DFT results

(010)-oriented monoclinic ordered LiTe0.5S1.5 surface [P21/c], 17.0 Å film
functional: DFT (LDA)
EA: 5.54 eV

tetragonal Cs2ZrBr5I [I4mm], neutral point defect Li_i, 36-atom cell
functional: DFT (r2SCAN)
total spin moment m_s of the cell: 1 μ_B
largest on-site spin moment: 0.257 μ_B

monoclinic Cu2HgSnSSe3 [Cm], point defect In_Sn, 1 in 4
functional: DFT (r2SCAN)
energy of substitution: -0.50 eV

orthorhombic MgCdZnTe3 [Imm2]
functional: optB86b-vdW
theoretical bandgap energy: 1.17 eV

orthorhombic MoNi5 [Cmmm], point defect Pd_Ni (site 3 of 3), 1 in 30
functional: PET-OMat-S (machine-learned potential)
energy of substitution: 0.13 eV

Au3Ag2In [P2/m], (001) surface, 19.2 Å film
functional: DFT (r2SCAN)
WF: 4.44 eV

hcp Al [P63/mmc], point defect Ga_Al, 1 in 48
functional: hybrid DFT (HSE06)
near-Fermi-level density of states (DOS, window half-width ≈ 0.4 eV): 0.393 states/eV per atom

MgSnP, slab model of the (10-11) surface, about 8 Å thick (on the ordered crystal's own axes), with Pb for the outermost Sn
functional: DFT-PBEsol
mean nearest-neighbor separation: 2.492 Å
thickness between the outermost atoms: 6.989 Å
distance from a substituent to the closest unsubstituted atom of the slab: 2.552 Å

α-CuP2O4H4, neutral point defect H_i, 44-atom cell, from the pure elements
functional: r2SCAN+D4
remark: doubtful: it includes the strain energy of another functional's geometry
formation energy: 0.50 eV

(10-10)-oriented trigonal BaLa2Se3 surface [P-3m1], 3.8 Å film
functional: DFT (r2SCAN)
near-Fermi-level density of states (DOS, window half-width ≈ 0.2 eV): 0.918 states/eV per atom

rhombohedral Sr4IrO6 [R-3c], vanadium atom occupying an iridium lattice site, 1 in 4
functional: DFT-PBEsol
energy of substitution: -5.16 eV

Sc3PdGa2 [P4/mmm]
functional: DFT (r2SCAN)
near-Fermi-level density of states (DOS, window half-width ≈ 0.4 eV): 0.514 states/eV per atom
Voigt–Reuss–Hill shear modulus: 41.76 GPa
Young's modulus E in the Hill approximation: 109.2 GPa
C11: 127.5 GPa
C12: 83.14 GPa
C13: 77.61 GPa